{"compound": "cubic CuGaGe", "space_group": "F-43m", "system": "(110) face, film thickness 8.2 Å", "method": "r2SCAN+SOC", "density of states within about 0.2 eV of the Fermi level [states/eV per atom]": 0.267}